Mo3Al [Pm-3n], Co on Al's site by PBEsol on r²SCAN geometries (remark: not checked against measurements) => dissolution energy of Co with elemental bulk Co and Al as reference states 1.45 eV
tetragonal Ti₂CN [I4₁/amd, no. 141], interstitial B (Bᵢ), most stable site, B next to 1 N and 2 C and 1 Ti, B taken from α-rhombohedral B by r²SCAN+rVV10 on rescaled r²SCAN geometries (remark: not checked against measurements) => heat of solution without zero-point correction 3.78 eV
orthorhombic iridium monosilicide [Pnma, no. 62], interstitial P (Pᵢ), minimum-energy configuration, P_Si plus kicked-out Si, P coordination 6 Ir + 2 Si, off-lattice host Si, P2(g) as the P reservoir by DFT-r2SCAN (remark: not checked against measurements; the lowest interstitial has a host atom off its site, which may take a high barrier to reach; in the undisturbed crystal it would dissolve less, bind to vacancies more strongly and perhaps move faster) => heat of solution without zero-point correction 1.02 eV, heat of solution with zero-point correction 1.06 eV
orthorhombic zirconium disilicide [Cmcm, no. 63], substitutional Ta on the Si site (Ta_Si), most favorable crystallographically distinct site, rich conditions limited only by the pure elements or spontaneous vacancies, no other intermetallics or compounds included by PBEsol on r²SCAN geometries (remark: not checked against measurements) => Ta impurity formation energy in the Zr-rich limit, referenced to bulk Ta 0.73 eV, Ta impurity formation energy in the Si-rich limit, referenced to bulk Ta 1.87 eV